crystal & symmetry & system & functional & electron affinity [eV] \\
\hline
CaZrO3 & R3c & (11-20) surface, 11.3 Å film & DFT-r2SCAN & 1.82 \\
hexagonal LiAuC$_2$ (lithium gold carbide) & P$\bar{6}$m2 & (11$\bar{2}$0) slab, 5.6 Å film & DFT (LDA) & 4.38 \\
Cs2NiBr5 & I4mm & (100) surface, 7.5 Å film & DFT-r2SCAN & 5.57 \\
Pb3Sn3S2Se4 & P-3m1 & (10-10) surface, 7.3 Å film & DFT (LDA) & 4.53 \\
monoclinic Mo$_2$SeTe$_3$ & C2/m & two-dimensional structure, 2 layers & rev-vdW-DF2 & 4.28 \\
tetragonal NaZnAsO$_4$ (sodium zinc arsenate) & I$\bar{4}$ & (100) slab, 12.8 Å film & DFT (LDA) & 4.48 \\
BeZnS2 & Pmn21 & (100) surface, 10.8 Å film & DFT-HSE06 & 2.78 \\
tetragonal BaLa$_2$O$_2$ (barium lanthanum oxide) & I4/mmm & (101) slab, 4.1 Å film & DFT-r2SCAN & 2.05 \\